formula, space group, functional, remark, electron effective mass [mₑ]
Li1 Sb1 Te2, R-3m, MVS, doubtful, 0.30
RbSnInCl6, P312, DFT (r2SCAN), -, 1.16
K1 Na2 Rb1 S2, P4mm, MS2, -, 0.32
Ge1 Se6 Sn2, R-3, HSE06+D3(BJ), -, 0.27
Mg2BN2Cl, C2/c, WC, -, 0.37
Cl4 Li1 Mg1 Na1, P2/m, DFT (r2SCAN), -, 0.42
Ba1 Li1 N1, I4mm, DFT (PBEsol), -, 0.25
Mg5STe4, I-4m2, DFT (PBEsol), -, 0.20
Br1 Cl2 Cs1 Hg1, P2₁/m, DFT (PBEsol), -, 0.66
As4 Be1 Mg1 Si2, I-4, TM, -, 0.39
F3 K1 Li2, Immm, DFT (r2SCAN), -, 0.66
Ga1 Hg2 Na1 S4, I-42m, MS1, -, 0.14